orthorhombic Ni14PtAl (Amm2) was studied in r2SCAN, where its formation energy equals -0.10 eV atom⁻¹.

monoclinic Cs3GaO3 (C2/m) was studied in r2SCAN, where its formation energy equals -1.70 eV atom⁻¹.

Within r2SCAN, monoclinic La2ScCrS6 (P21/c) is found to have an elastic constant C46 of 0.5 GPa.

Within r2SCAN+rVV10, Cs2NaAlCl6 (Fm-3m) is found to have a CBM effective mass of 0.46 m_e.

rhombohedral Rb3Ag3MgBr8 (R-3m) was studied in r2SCAN+rVV10, where its d_NN(Mg–Br) equals 2.72 angstrom, its d_NN(Ag–Br) equals 2.87 angstrom and its d_NN(Rb–Br) equals 3.34 angstrom.

tetragonal Cd4SF6 (P42/nmc) was studied in HSE06, where its calculated smallest direct band-gap energy E_g,dir equals 3.37 eV and its calculated electronic band gap E_g with SOC included equals 3.36 eV.

monoclinic Cd3O2 (Cc) was studied in HSE06, where its calculated E_g equals 1.34 eV.

Within r2SCAN, rhombohedral Sc(OH)3 (R-3) is found to have a modulus of rigidity of 51.6 GPa, a tensile modulus of 127 GPa, a negative ratio of transverse to axial strain of 0.23, a volumetric mass density of 2.63 g/cm3, an incompressibility K of 77.0 GPa and a universal anisotropic index of 0.85. In the lab, Sc(OH)3 (Im-3) shows a density of 2.65 g/cm³.

Within r2SCAN+rVV10, monoclinic Y2Se3 (C2/c) is found to have a B/G of 1.64, a speed of longitudinal sound waves of 4.32 km/s, a transverse acoustic velocity of 2.50 km/s, an average sound speed v_avg of 2.78 km/s, a T_Debye of 271 K and a minimum lattice contribution to the thermal conductivity of 0.56 W/(m·K).

Within r2SCAN, monoclinic MnCo4Sn6 (Cm) is found to have a volume of 18.2 Å^3/atom.

Within r2SCAN, triclinic Ni5Pt2Zn2 (P-1) is found to have a Zn-site V_zz of -2.96 ×10²¹ V/m², an EFG asymmetry (Zn) of 0.53, an abs(C_Q) for Zn of 8.73 MHz and a highest nuclear quadrupole resonance frequency of zinc of 2.50 MHz.

Within r2SCAN shifted to the HSE06 gap, orthorhombic LiMgPaS4 (Imma) is found to have a refractive index for 589 nm light polarised parallel to the a-axis of 2.31, a refractive index along the b axis at 589 nm of 2.52 and a refractive index n in the crystallographic c direction at λ = 589 nm of 2.52.

Within r2SCAN, tetragonal Ta3Ru5B2 (P4/mbm) is found to have a d_NN(Ru–B) of 2.18 angstrom, a d_NN(Ta–Ru) of 2.62 angstrom and a d_NN(Ta–B) of 2.69 angstrom.

Within r2SCAN, La3YSn12 (P4/mmm) is found to have a modulus of rigidity of 25.1 GPa, a tensile modulus of 66.2 GPa, a negative ratio of transverse to axial strain of 0.32, a volumetric mass density of 7.37 g/cm3, an incompressibility K of 60.2 GPa and a universal anisotropic index of 0.77.

Within r2SCAN, monoclinic W3Al2Si4 (C2) is found to have a formation energy of -0.27 eV atom⁻¹.

tetragonal Nb2VRu3 (P4/mmm) was studied in r2SCAN, where its volume equals 15.0 Å^3/atom.

CrB-type PrGa was studied in r2SCAN, where its Pr 5d orbital occupancy per atom equals 2.0, its occupied Pr 5d band center relative to the Fermi level equals -1.29 eV, its Ga 4s orbital occupancy per atom equals 1.1, its occupied Ga 4s band center relative to the Fermi level equals -5.87 eV, its Ga 4p orbital occupancy per atom equals 2.3 and its occupied Ga 4p band center relative to the Fermi level equals -1.47 eV.

orthorhombic TlCeCuSe3 (Cmcm) was studied in r2SCAN+rVV10, where its electron effective mass for density of states calculations equals 21 m_e, its conduction-band effective DOS at 300 K equals 2.4e+21 cm^-3, its ΔE to next CB equals 0.00 eV, its effective mass of a hole (m*_h) equals 1.9 m_e, its m*_DOS,h equals 2.9 m_e and its effective density of states in the valence band at 300 K equals 1.2e+20 cm^-3.

Within r2SCAN+rVV10, triclinic C9H9Cl2NO (P-1) is found to have an electron effective mass for density of states calculations of 3.6 m_e, a conduction-band effective DOS at 300 K of 1.7e+20 cm^-3, a ΔE to next CB of 0.15 eV, an effective mass of a hole (m*_h) of 8.8 m_e, a m*_DOS,h of 8.9 m_e and an effective density of states in the valence band at 300 K of 6.6e+20 cm^-3.

orthorhombic Y2IrAgAl4 (Amm2) was studied in r2SCAN, where its volume equals 19.3 Å^3/atom.

Within r2SCAN, rhombohedral Ba3Rh7B2 (R-3m) is found to have an optical dielectric constant (real part, 633 nm) of -3.0 and an ε_2 at 633 nm of 16.

Within r2SCAN, Ti2VAl2 (Amm2) is found to have a calculated E_g of 0.00 eV.

Within r2SCAN, Ti3Zn2 (I4/mmm) is found to have an average Ti Bader charge of 0.77 e and an average Zn Bader charge of -1.03 e.

HfPd2Au6 (C2/m) was studied in r2SCAN, where its Drude plasma energy ħΩ_p equals 4.54 eV, its rms electron group velocity at E_F equals 6.68 ×10⁵ m/s, its interconnect figure of merit ρλ equals 17.2 ×10⁻¹⁶ Ω m², its smallest principal plasma frequency equals 4.38 eV, its maximum plasma energy ħω_p equals 4.83 eV and its ρ_0λ along the best axis equals 15.5 ×10⁻¹⁶ Ω m².